Calculated properties

r2SCAN+rVV10 with HSE06 band edges predicts that ZnSnP2(110) with an AlAs(110) overlayer (remark: not checked against measurements) has a ΔE_v (film relative to the substrate) of -0.19 eV and a ΔE_c (film relative to the substrate) of 0.07 eV.

r2SCAN+rVV10 with HSE06 band edges gives SnSb2Te4(0001) with a Li2Se(111) overlayer a ΔE_v (film relative to the substrate) of -0.52 eV and a ΔE_c (film relative to the substrate) of 2.94 eV.

In the lab, the interface of Si with GaAs shows a valence band offset of 0.05 eV (Si's edge is the higher, photoemission) and a conduction band offset of 0.19 eV (GaAs's edge is the higher, (110) face, amorphous Si on GaAs(110), photoemission). r2SCAN+rVV10 with HSE06 band edges gives F-43m GaAs(110) on Fd-3m Si(110) a ΔE_v (film relative to the substrate) of 0.17 eV and a ΔE_c (film relative to the substrate) of 0.36 eV.

r2SCAN+rVV10 with HSE06 band edges predicts that KNO3(11-20) with a CaTe(100) overlayer has a ΔE_v (film relative to the substrate) of 3.79 eV and a ΔE_c (film relative to the substrate) of 0.76 eV.